Ru2Al3 (I4/mmm), Ca migration by the vacancy mechanism, on Al's site, paired with a vacancy of Al | r2SCAN meta-GGA (remark: not checked against measurements) | solute-vacancy binding energy (positive if they attract): 0.66 eV
AuAl2 (Fm-3m), Pt migration by the vacancy mechanism, starting from Pt on Al's site and a vacancy of Al, whose lowest pair has Pt moved to Au's site | RPBE on r2SCAN geometries (remark: not checked against measurements; the host rearranges differently round the pair and the lone vacancy) | solute-vacancy binding energy (positive if they attract): 0.82 eV
hexagonal C2SiTi3 (P63/mmc, hexagonal), tin diffusion via vacancies, substituting for Si, as a complex with a vacant Si site | RPBE on r2SCAN geometries (remark: not checked against measurements) | solute-vacancy binding energy (positive if they attract): 0.01 eV
orthorhombic Si2Ti (Fddd, orthorhombic), iridium diffusion via vacancies, occupying the Ti lattice site, associated with a missing Ti atom, lattice constants in the order c > b > a | optB86b-vdW on r2SCAN geometries (remark: not checked against measurements) | solute-vacancy binding energy (positive if they attract): 0.44 eV
cubic RuTi (Pm-3m, cubic), zinc diffusion via vacancies, substituting for Ti, as a complex with a vacant Ti site | r2SCAN meta-GGA (remark: not checked against measurements; may not be converged with the cell's size) | solute-vacancy binding energy (positive if they attract): -0.25 eV